Computed values

HISS gives Re(Al) in wurtzite aluminum nitride (total magnetic moment 5 μB for q = -1 and 4 μB for q = -2, metastable configuration at q = -2) (remark: the carrier changes its orbital on the way; from an extrapolated curve; such barriers missed their lab check, and real ones can be far lower) a classical barrier for electron capture at charge state -1 (configuration-coordinate diagram) of 0.00 eV. rev-vdW-DF2 with HSE06 band edges gives Na(Sr) in orthorhombic strontium bismuth tantalate (space group Cmc2_1, #36) (chemical potentials referenced to the elemental phases) (remark: not checked against measurements) a formation energy for EF in the middle of the band gap of 3.71 eV and a ground-state defect charge for EF − EV = Eg/2 of -1 e. GGA-PBEsol predicts that the band of the bend of OH bonded to Si (mixed with the Si-O stretch of OH bonded to Si; the 3rd highest in wavenumber of 3 such; one mode per cell) at the reacting site after the step O-H* + SiMe2(NMe2)2 → O-SiMe(NMe2)2* + CH4 on α-cristobalite SiO2(101) surface with 4.9 single silanol groups per nm² (cell area 1.6 nm²) (remark: not checked against measurements; the product may have lower forms) has an IIR per cell (E ⊥ surface) of 3.7 km/mol. PBEsol ΔSCF on HSE06 geometries predicts that a Zr atom (bonded to 6 O at 2.08 to 2.22 Å and 1 H at 2.15 Å; bonded to the added H; 4.8 Å into the amorphous ZrO2 from the interface) at interstitial H (charge -1; 4.0 Å into the amorphous ZrO2 from the interface) in a stack of ZrO2 on Al2O3 (both amorphous) (remark: atoms' shifts narrowly missed their lab check; one small model of the interface; includes a wider rearrangement of the stack) has a Zr 3d core-electron binding energy shift (ΔCEBE), zeroed at the interior average of the amorphous ZrO2 film without the defect of -0.21 eV, an initial-state contribution to the Zr 3d core-level shift relative to the mean line position inside defect-free amorphous ZrO2 of -0.11 eV and a final-state shift ΔEFS(Zr 3d) vs. the mean line inside a-ZrO2 without the defect of -0.10 eV. rev-vdW-DF2 on r2SCAN+rVV10 geometries gives the reaction Si-O + H2 → Si-H + H-O of one molecule with one Si-O bond in amorphous SiOₓ with x = 1.75 (modelled as Si40O70) (at one 1.63 Å bond picked for a low product, with the attacked Si bonded to 4 O, and the leaving O to 2 Si at an angle of 139° to the bond) (remark: not checked against measurements; the glass is a bond-switching model) an insertion energy of the intact molecule from the gas phase to a site beside the bond in the empty glass of -0.10 eV. PBEsol ΔSCF on HSE06 geometries gives an Al atom (bonded to 3 O at 1.76 to 1.80 Å and 1 Al at 2.72 Å; 1.6 Å from the defect's centre; 3.1 Å into the amorphous Al2O3 from the interface) at an O vacancy (charge 0; 3.1 Å into the amorphous Al2O3 from the interface) in a stack of HfO2 on Al2O3 (both amorphous) (remark: atoms' shifts narrowly missed their lab check; one small model of the interface; the frozen core made Al's shifts 12% off in test molecules) an Al 2p core-electron binding energy shift (ΔCEBE), zeroed at the interior average of the amorphous Al2O3 film without the defect of -0.50 eV, an initial-state contribution to the Al 2p core-level shift relative to the mean line position inside defect-free amorphous Al2O3 of -0.01 eV and a final-state shift ΔEFS(Al 2p) vs. the mean line inside a-Al2O3 without the defect of -0.49 eV. RPBE predicts that a Ge dangling bond backed by two Si and one Ge near the interface of SiO2 on relaxed Si0.5Ge0.5(001) (0.5 Å into the Si0.5Ge0.5 from interface 2, total charge 0, reaction: Ge-H → bare Ge + H on a nearby anion) (remark: one path at one site in one model; the same calculation in HSE06 missed its lab check) has a forward activation energy of 1.74 eV. r²SCAN gives a Ga atom (bonded to 4 O at 1.81 to 1.88 Å) in amorphous Ga2O3 (defect-free, quenched sample 7) (remark: such values missed their lab check; a learned potential made the glass) a nuclear quadrupole coupling constant C_Q of ⁷¹Ga of -20.7 MHz and an EFG asymmetry parameter η of 0.60. LAK with a full core hole on r2SCAN geometries predicts that an O atom (neighbours Zn at 1.95 Å (which has 4 O), In at 2.10 Å (5 O), In at 2.20 Å (5 O), In at 2.37 Å (6 O); 1.8 Å from the defect) at an O vacancy (charge +2; the missing O was bonded to 2 In and 2 Zn; nearest metals Zn at 1.8 Å, Zn at 2.0 Å, In at 2.4 Å, In at 2.4 Å and Ga at 3.1 Å) in amorphous indium gallium zinc oxide with an atomic ratio of In:Ga:Zn = 5:1:3 (remark: such values missed their lab check; a learned potential made the glass; includes a lasting rearrangement of the glass) has an E_onset(with defect) − E_onset(without defect) for the same atom's O K-edge absorption of 0.17 eV and an O K-edge NEXAFS centroid shift referenced to the same atom without the defect of 0.04 eV. r²SCAN gives an O atom (bonded to 4 In; to 3 In without the defect; 2.72 Å from the defect) at an O vacancy (charge 0; the missing O was bonded to 3 In; nearest metals In at 1.9 Å, In at 2.0 Å, In at 2.3 Å, In at 2.5 Å and In at 3.4 Å) in In2O3 in the amorphous phase (remark: such values missed their lab check; a learned potential made the glass; it may ionize in a larger cell; includes a lasting rearrangement of the glass) a NQCC C_Q for ¹⁷O of 4.01 MHz and an EFG asymmetry parameter η of 0.39. transition-state theory on r2SCAN+rVV10 gives one adsorbed Ag atom on an Ir(100) substrate (remark: this method missed its lab check on barriers) a surface-diffusion hop rate per path, lowest-barrier direction, 25 °C of 8600 s⁻¹, a surface-diffusion hop rate per path, lowest-barrier direction, 100 °C of 420000 s⁻¹, a surface-diffusion hop rate per path, lowest-barrier direction, 250 °C of 3.6e+07 s⁻¹ and a surface-diffusion hop rate per path, lowest-barrier direction, 400 °C of 4.3e+08 s⁻¹. r2SCAN+rVV10 predicts that an isolated slab of 6 cation layers cleaved from bulk rutile TiO2 (P42/mnm) along the (110) plane (bare 2×1 supercell of 38 Å² with 1 Y substituting for Ti and 1 interstitial H, dopants in the surface cation layer) (remark: this method missed its lab check) has an energy change on moving Y from the middle of the film to this layer (negative if favorable) of -0.681 eV per Y. HSE gives Ga on Sn's site next to Ta on Sn's site in rutile SnO2 (space group P42/mnm) (in its lowest form at each charge) (remark: the supercell may bias an open shell's anisotropy; not checked against measurements) a change in charged-state formation energy at EF = VBM, q = +1, hydrostatic ΔV/V = -1.5% of -104 meV, a change in charged-state formation energy at EF = VBM, q = +1, hydrostatic ΔV/V = +1.5% of 95 meV, a formation enthalpy change of the defect in charge state +1 with -2% equibiaxial strain in the (001) plane, Fermi energy at the valence-band edge of -136 meV, a formation enthalpy change of the defect in charge state +1 with +2% equibiaxial strain in the (001) plane, Fermi energy at the valence-band edge of 84 meV, a strain-induced shift in formation energy for charge state q = +1 with EF at the valence band maximum, uniaxial stress along [100], ε = -1% of -15 meV and a strain-induced shift in formation energy for charge state q = +1 with EF at the valence band maximum, uniaxial stress along [100], ε = +1% of 9 meV. HSE06 ΔSCF on r2SCAN+rVV10 geometries gives an As atom (bonded to 3 H, and to Si of the surface) of intact adsorbed AsH3 on clean (0001) surface of β-Si3N4 (surface coverage 0.67 nm⁻²) (remark: not checked against measurements; the surface is metastable, as it has a lower form; at best metastable, as a reacted form is lower) an As 3d5/2 CLS relative to As coordinated to 3 H in an isolated AsH3 molecule of 0.37 eV. ωB97M-V/C-PCM//B3LYP-D4 gives the aqueous oxidation of the SiF2-Si back bond at an edge site of an H-capped Si10 cluster modelling silicon (100), by H2O2 with NH3 (multi-step oxidation pathway, 3 extra explicit waters, 1 mol L⁻¹ pre-associated etchant) (remark: this method missed its lab check) a Gibbs energy of activation at 25 °C taken as the largest increase from the reactants or any preceding minimum of 37.3 kJ mol⁻¹ and a decadic logarithm of the Eyring–Polanyi rate per bond in s⁻¹ at 25 °C with the pre-formed etchant complex at 1 mol dm⁻³ of 6.3. HSE06 on r2SCAN+rVV10 geometries predicts that 6L WSe2 with AbA-BcB-CaC-AbA-CaC-BcB stacking (atomic planes listed from the bottom, A/B/C for anions and a/b/c for cations) (remark: not checked against measurements) has an atom-averaged electrostatic potential of layer 2 minus that of layer 1 (counting from the bottom) of -37.3 mV, an atom-averaged electrostatic potential of layer 3 minus that of layer 2 (counting from the bottom) of -46.1 mV, an atom-averaged electrostatic potential of layer 4 minus that of layer 3 (counting from the bottom) of -45.2 mV, an atom-averaged electrostatic potential of layer 5 minus that of layer 4 (counting from the bottom) of 44.9 mV and an atom-averaged electrostatic potential of layer 6 minus that of layer 5 (counting from the bottom) of 37.3 mV. r²SCAN predicts that an O atom (bonded to 1 In, 1 Ga and 2 Zn at 1.86 to 2.39 Å) in amorphous indium gallium zinc oxide with an atomic ratio of In:Ga:Zn = 1:1:2 (pristine structure from quench run 7) (remark: such values missed their lab check; a learned potential made the glass) has a NQCC C_Q for ¹⁷O of 2.70 MHz and an EFG asymmetry parameter η of 0.40. r²SCAN predicts that O interstitial defect in amorphous InGaZnO4 (where the defect of charge 0 is a peroxide species, first O coordinated to Ga at 1.88 Å and Zn at 2.07 Å, second to Zn at 2.00 and 2.22 Å, EF at the bottom of the conduction band, with respect to 1/2 O2) (remark: a learned potential made the glass; not checked against measurements, and a related check on crystals missed; a single hole may be bound too weakly; one site in one model; includes a lasting rearrangement of the glass; a lower form of another sort isn't counted) has a formation energy of the defect in the -1 charge state of 0.05 eV. PBEsol on HSE06 geometries gives Co(Ti) in tetragonal strontium titanate (space group I4/mcm, #140) (charge -1, spin 2, about C1 symmetry, nucleus: O with 1 Ti at 1.87 Å, 1 Co at 2.02 Å and 2 Sr at 2.66 to 2.67 Å, 2.02 Å from the atom with the most spin) (remark: the ground state is unsure; some of the distortion may be the host's own) an a_iso(¹⁷O) of -14.0 MHz, a uniaxial hyperfine constant b of the oxygen-17 nucleus (A∥ = a + 2b) of -2.25 MHz, a ¹⁷O quadrupole coupling constant of -1.27 MHz and a net spin within the atom's Voronoi cell of 0.132 electrons. r2SCAN+rVV10 predicts that the band of the antisymmetric Ru-C stretch of CH bonded to two C and Ru (mixed with the skeletal bend at CH bonded to two C and Ru; 2 modes per cell) at the reacting site after the step RuCp2 → Ru(C5H5)* + C5H5* on bare aluminum (111) substrate (cell area 1.1 nm²) (remark: not checked against measurements; the product may have lower forms) has an IIR per cell (E ⊥ surface) of 0.1 km/mol. ωB97M-V//ωB97X-D3(BJ) predicts that gaseous As(NEt2)2(OH) (name: bis(diethylamino)(hydroxy)arsine) (remark: the ion is at best metastable) has an As 4p character of the added electron's orbital in the geometry-optimised anion of 64 %, a N 2p character of the added electron's orbital in the geometry-optimised anion of 18 %, an O 2p character of the added electron's orbital in the geometry-optimised anion of 9 % and an RMS radius of the excess-electron orbital in the relaxed anion of 2.0 Å. PBE0-D3(BJ)//ωB97X-D3(BJ) predicts that the reactant complex of the gas-phase protolysis Pt(CH3O)(CH3)2Cp + CH3OH → Pt(CH3O)2(CH3)Cp + CH4 (multiplicity: singlet) (remark: not checked against measurements) has a H(298 K) − ΣH(free reactants, 298 K) of -44.3 kJ mol⁻¹. HSE06 on r2SCAN geometries predicts that BAs (F-43m) at a substitutional Si doping level of 5.7×10²⁰ cm⁻³ (B-site dopant fraction x = 1.56%) (neutral dopants in a periodic supercell, undoped r2SCAN lattice parameters, without SOC) (remark: this method missed its lab check) has a calculated change in Eg on adding as many electrons to the undoped host in jellium of -0.019 eV, a Drude effective mass of the pure host with as many conduction electrons on a homogeneous positive background of 0.323 m0 and an intraband plasma frequency of the pure host at equal electron doping with a homogeneous neutralizing background of 1.56 eV. HSE gives O_i near the Al2O3/Al0.25Ga0.75N(0001) interface (depth 3.8 Å in a-Al2O3 from interface 1 (Ga-face Al0.25Ga0.75N (0001) against Al2O3), coordinated by 2 Al and 1 O at q = 0, by 3 Al at q = -2) (remark: one site in one model) a spin-only total magnetic moment of the supercell, charge state 0 of 0.00 Bohr magnetons, a length of the shortest bond formed by the O atom, with O, in the 0 charge state of 1.456 Å and an IAO charge of the O atom, charge state 0 of -0.43 e.